Computed values

Crystal	Case	Functional	Remark	Result
substitutional Y_Hf defect at the (010) 180° domain wall of Pca2_1 HfO2	with the tetragonal pattern kept and the polar layers in register, at -2% biaxial strain across the polar axis, charge -1, defect at (0, 0, 0) of the non-polar parent's cell, one defect per 52 Å² of wall	r2SCAN+rVV10	not checked against measurements; the wall is held partway through a step, so it depends on the defects' spacing; uncorrected for its images' field, which can attract the wall	Eb to the domain wall (positive if attractive) 0.195 eV
N in place of O at the head-to-tail 90° domain wall on (101) in tetragonal PbTiO3	charge -1, defect at (0.5, 0.5, 0) of the non-polar parent's cell, one defect per 89 Å² of wall	r2SCAN on r2SCAN+rVV10 geometries	not checked against measurements; the periodic cell distorts the wall's potential step; uncorrected for its images' field, which can attract the wall	Eb to the domain wall (positive if attractive) 0.009 eV; absolute value of the defect energy difference between the two domains 0.049 eV
Ba substituting for Pb at the head-to-tail 90° (101) domain wall in tetragonal PbTiO3	charge 0, defect at (0, 0, 0) of the non-polar parent's cell, one defect per 89 Å² of wall	PBEsol on r2SCAN+rVV10 geometries	not checked against measurements	Eb to the domain wall (positive if attractive) 0.067 eV; absolute value of the defect energy difference between the two domains 0.001 eV
Mn in place of Ti paired with a vacancy of O at the head-to-tail 90° domain wall on (101) in tetragonal PbTiO3	charge 0, defect at (0.5, 0.5, 0.5) and (0.5, 0.5, 1) of the non-polar parent's cell, one defect per 89 Å² of wall	r2SCAN on r2SCAN+rVV10 geometries	not checked against measurements	Eb to the domain wall (positive if attractive) 0.072 eV; absolute value of the defect energy difference between the two domains 0.751 eV